Simulation summary

CaLaCuFeO6 [Pc] / r²SCAN+U / density of states at the Fermi level 0.15 per eV per atom
Ca3HgF8 [Pm-3m] / r2SCAN meta-GGA / heat of formation -3.6 eV/atom
Yb3Cu4Ge4 [Immm] / r2SCAN meta-GGA / Yb 5d orbital occupancy per atom 2.1 / normalized first moment of the occupied Yb 5d projected density of states about E_F -3.62 eV / Yb 4f orbital occupancy per atom 13.6 / normalized first moment of the occupied Yb 4f projected density of states about E_F -0.75 eV / Cu 3d orbital occupancy per atom 9.7 / normalized first moment of the occupied Cu 3d projected density of states about E_F -3.14 eV
ErAuAl [Pnma] / r2SCAN meta-GGA / elastic constant C44 74.1 GPa / elastic constant C55 42.7 GPa / elastic constant C66 47.4 GPa
Zr6FeSe2 [Pnnm] / r2SCAN meta-GGA / cell volume per atom 20 A^3/atom
Ag2PbGeS4 [Ama2] / r2SCAN meta-GGA / V_zz(Ag) 12.6 ×10²¹ V/m² / Ag quadrupolar asymmetry parameter η_Q 0.98 / V_zz(Pb) -12.2 ×10²¹ V/m² / Pb quadrupolar asymmetry parameter η_Q 0.60 / V_zz(Ge) -1.53 ×10²¹ V/m² / Ge quadrupolar asymmetry parameter η_Q 0.86
K3Pu3VS8 [R-3m] / r²SCAN+rVV10 / N(E_F) including spin-orbit coupling 0.67 per eV per atom
NiPt4Ga [Cmmm] / r2SCAN meta-GGA / elastic constant C44 95.1 GPa / elastic constant C55 127 GPa / elastic constant C66 71.7 GPa
Co2Ni3Ir [Cmmm] / r2SCAN meta-GGA / N(E_F) including spin-orbit coupling 0.60 per eV per atom / SOC-corrected cohesive energy 4.90 eV/atom
Hf6FeIn2 [P-62m] / r2SCAN meta-GGA / elastic constant C11 174 GPa / elastic constant C12 94.5 GPa / elastic constant C13 76.7 GPa / elastic constant C33 177 GPa / elastic constant C44 75.0 GPa
AcCuIO6 [C2] / r2SCAN meta-GGA / cell volume per atom 14 A^3/atom
CaCmV2O6 [Pc] / r²SCAN+U / effective density of states in the valence band at 300 K 3.2e+20 cm⁻³ / E(VB) − E(VB−1) in the spin channel of the valence-band maximum 0.00 eV / separation of the valence-band edges of the two spin channels 1.45 eV
Ta5AuS [F-43m] / r2SCAN meta-GGA / ⟨q_Bader⟩(Ta) 0.61 e / ⟨q_Bader⟩(Au) -1.54 e / ⟨q_Bader⟩(S) -1.53 e
Li2Fe2TiO5 [P1] / r²SCAN+U / NN Ti–O separation 1.90 angstrom / NN Li–O separation 2.01 angstrom / NN Fe–O separation 2.03 angstrom
CaSc5Pd6 [Cmmm] / r2SCAN meta-GGA / plasma frequency 5.55 eV / root-mean-square Fermi velocity 6.17 ×10⁵ m/s / ρ·λ 10.3 ×10⁻¹⁶ Ω m² / lowest Drude plasma frequency 5.20 eV / largest intraband plasma frequency 5.86 eV / product of bulk resistivity and mean free path (ρ_0λ) along the optimal axis 9.20 ×10⁻¹⁶ Ω m²
C4H4CuO6 [P21212] / r²SCAN+rVV10 shifted to the HSE06 gap / n_a(589 nm) 1.64 / refractive index along the b axis at 589 nm 1.64 / refractive index along the c axis at 589 nm 1.82